Simulation summary

Li2(UO2)3(P2O7)2 (P-1)
functional: r²SCAN
C24: 3.5 GPa
C25: -3.2 GPa
C26: -11.1 GPa
C34: -3.4 GPa
C35: -12.4 GPa
C36: 9.4 GPa

rubidium calcium titanium chloride RbCaTiCl6 (C2/c)
functional: r2SCAN+U+rVV10
first-neighbor distance r(Ti–Cl): 2.43 Å
first-neighbor distance r(Ca–Cl): 2.71 Å
first-neighbor distance r(Rb–Cl): 3.22 Å

intermetallic Sc3PtAu2 (P4/mmm)
functional: r²SCAN
N(E_F): 0.57 per eV per atom

calcium rhodium arsenide CaRhAs (I41md)
functional: r²SCAN
N(E_F): 0.51 per eV per atom

CoGeIrO6 (P-31c)
functional: r2SCAN+U
first-neighbor distance r(Ge–O): 1.89 Å
first-neighbor distance r(Ir–O): 1.93 Å
first-neighbor distance r(Co–O): 2.11 Å

rubidium vanadium fluoride Rb2VF4 (I4/mmm)
functional: r2SCAN+U
net magnetization: 0.00 μB per atom

intermetallic CaCu10In (Pmmm)
functional: r²SCAN
V_zz(Ca): 2.44 ×10²¹ V/m²
EFG asymmetry (Ca): 0.07
unsigned quadrupole coupling constant (QCC) of Ca: 2.41 MHz
highest Ca NQR frequency: 0.516 MHz
V_zz(In): 14.0 ×10²¹ V/m²
EFG asymmetry (In): 0.03

Fr2NaYbAt6 (Fm-3m)
functional: r2SCAN+rVV10
absolute local spin moment on Yb including SOC: 0.36 μB
net spin magnetic moment including spin–orbit interaction: 0.46 μB per formula unit

Zr6Bi2Te (Amm2)
functional: r²SCAN
V_zz(Bi): -4.82 ×10²¹ V/m²
EFG asymmetry (Bi): 0.40
unsigned quadrupole coupling constant (QCC) of Bi: 49.2 MHz
highest Bi NQR frequency: 8.09 MHz
V_zz(Te): -7.12 ×10²¹ V/m²
EFG asymmetry (Te): 0.30

Nb6SbTe (Pm-3)
functional: r²SCAN
shortest Nb–Nb distance: 2.64 Å
first-neighbor distance r(Nb–Sb): 2.95 Å
first-neighbor distance r(Nb–Te): 2.95 Å

strontium titanium molybdenum oxide Sr6Ti3MoO14 (Pmm2)
functional: r2SCAN+U
N(E_F): 0.028 per eV per atom

LiCeTeSe (R3m)
functional: r2SCAN+rVV10
net magnetization: 0.00 μB per atom